[DFT-PBEsol] PdBaTe in Cmcm: volume = 28.1 A^3/atom
[MACE-MPA-0 (machine-learned potential)] ordered Sn0.5Ge0.2Si0.3 in Imm2, (100) in-plane biaxial strain of -1.6%: volume = 27.5 A^3/atom
[r2SCAN+SOC] UCu3O4 in I4/mmm (remark: doubtful): calculated bandgap = 0.00 eV
[SG4] AlW2 in I4/mmm (remark: doubtful: the average over energy may be far from the value at the Fermi level itself, and can even change the other way): N(E) within ~0.4 eV of EF = 0.631 states/eV per atom
[PET-MAD-S 1.6 (machine-learned potential)] Rb2NaZnF6 in I4/mmm, on the lattice of K2NaZnF6 (remark: without LO-TO splitting): highest optical phonon frequency at Γ = 500 cm^-1
[DFT (r2SCAN)] Rb2Ge2SbBi in Cm: highest zone-center phonon frequency of the computed cell = 211.3 cm^-1
[hybrid DFT (HSE06)] BiAlO4 in Cmmm: volume = 11.0 A^3/atom
[DFT (r2SCAN)] Mn2FeGa in F-43m, -3% biaxial strain in the (001) plane, other dimensions held: nearest-neighbor distance averaged over all atoms = 2.480 Å, minimum first-shell distance around Mn = 2.480 Å, maximum first-shell bond length around manganese = 2.480 Å
[DFT-PBEsol] ScSb2O4Cl in P4/mmm (remark: without LO-TO splitting): highest optical phonon frequency at Γ = 578 cm^-1
[LAK] AgInSeS in Pm: N(E) within ~0.4 eV of EF = 0.054 states/eV per atom
[DFT (r2SCAN)] ordered Ba0.25Sr0.25Ca0.5S in Cmmm: orientationally averaged effective hole mass (harmonic average) = 0.562 m_0, highest zone-center phonon frequency of the computed cell = 278.7 cm^-1, alloy formation enthalpy from the Cmmm parent compounds BaSr3S4 and BaCa3S4 = 34.82 meV atom⁻¹
[PET-OMAD-S (machine-learned potential)] Li2GeTe3 in Imm2 (remark: without LO-TO splitting): highest optical phonon frequency at Γ = 355 cm^-1